Simulation summary

ZnPdSc(100) slab (Cmcm), 4.3 Å film / PET-MAD-S 1.6 (machine-learned potential) / surface energy σ 1.52 J/m2
ZrGe(001) slab (Fm-3m), 21.6 Å film / GGA-PBEsol / work function φ 4.34 eV
Mo4Ta(110) slab (I4/m), 5.0 Å film / rev-vdW-DF2 / theoretical band gap 0.00 eV
AlB2-type Al2Th(11-20) slab, 8.8 Å film / r²SCAN+rVV10 / work function φ 4.19 eV
Al2NP (R3m), (11-20) surface, 5.2 Å film / PBEsol+D3(BJ) / CBM depth below vacuum 4.45 eV
half-Heusler CoZrSb(110) slab (F-43m), 8.6 Å film / GGA-PBE (remark: doubtful: the gap is so narrow that the bands may be crossed or inverted) / theoretical band gap 0.11 eV
Cr2O5 (Pmmn) / rev-vdW-DF2 (remark: doubtful) / a 3.551 Å / b-axis lattice constant 11.05 Å / unit cell dimension c 4.558 Å / ρ 3.417 g/cm3 / avg. NN distance r_NN 1.683 Å / mean layer spacing 4.558 Å
TiZr2HfO8 (P2) / HSE / theoretical widest band gap in the vicinity of the Fermi level 4.607 eV / theoretical ε(lowest unoccupied) − ε(highest occupied) 4.607 eV
ordered Sn0.75Si0.25O2 (Cmmm), fluorine on the oxygen site (F_O) (next to 1 Si and 2 Sn), 1 in 16 / GGA-PBE (remark: doubtful) / substitutional energy 0.01 eV
Nb2TiC3 (Immm), (010) surface, 6.7 Å film / GGA-PBE / average DOS within approximately ±0.2 eV of the Fermi level 0.257 states/eV per atom
trigonal Te(0001) slab (P3_121), 8.0 Å film / GGA-PBEsol / surface energy σ 0.75 J/m2
SnBiSbTe4 (R3m), neutral Bi-on-Sb antisite, 28-atom cell / PBE0 / theoretical widest band gap in the vicinity of the Fermi level 1.077 eV / theoretical ε(lowest unoccupied) − ε(highest occupied) 1.077 eV
Al2PbGeI2, sheet / GGA-PBE (remark: doubtful) / work function φ 3.98 eV
Ga4N3P (P3m1), tin on the phosphorus site (Sn_P), 1 in 4 / GGA-PBE / substitutional energy 2.27 eV
TiGeSi(100) slab (Fdd2), 3.7 Å film / GGA-PBE / work function φ 3.97 eV
RuAlSc2 (P4/mmm) / GGA-PBEsol (remark: doubtful: the cell and its end members may not have kept one structure) / enthalpy of mixing ΔH_mix from the Pm-3m end members ScRu and ScAl -31.97 meV per atom
ordered Cd0.2Zn0.8Te(100) slab (I-4m2), 8.9 Å film / HSE / theoretical E_g^dir 2.402 eV
Sn2Mo(0001) slab (P6_222), 7.4 Å film / DFT-LDA / work function φ 4.62 eV
AlN, (110) film, about 11 Å thick, with Sc for the outermost Al / rSCAN / E_vac − E_VBM 3.62 eV
Sn3SiGe4 (P-43m), Sb substituting for Sn, 1 in 12 / DFT-LDA (remark: doubtful) / average DOS within approximately ±0.4 eV of the Fermi level 0.147 states/eV per atom
ZrPI (P3m1) / PBE+D3(BJ) / theoretical E_g^dir 1.677 eV
Al9Ir2 (P2_1/c) / GGA-PBE / average DOS within approximately ±0.4 eV of the Fermi level 0.225 states/eV per atom
ordered In0.5Ga0.5P(11-20) slab (P3m1), 4.0 Å film / GGA-PBEsol / E_vac − E_VBM 5.69 eV
MgGaScO4 (R3m) / PET-OMAD-S (machine-learned potential) / mean atomic volume 11.2 Å3/atom